Crystal, Symmetry, Case, Method, Remark, "Marcus electron-capture barrier, q = +3 [eV]", "non-radiative hole-capture barrier by Marcus theory, starting from charge state +2 [eV]"
cubic magnesia, #225, "carbon dopant on an oxygen site, net spin 1 μB at charge +3 and 2 μB at charge +2, in a metastable form at charge +2", DD-r2SCAN, "it has rearranged away from the named sites; one charge is never the lowest (negative U); such barriers missed their lab check, and real ones can be far lower", 0.49, 1.74